Computed values

an NbOI2-type monolayer of HfOI2 (in a form with no polar shift, on the polar form's lattice) was studied in r2SCAN (remark: not checked against measurements; it has no polar well), where its total energy with respect to the polar structure equals 0.0 meV per 8-atom cell.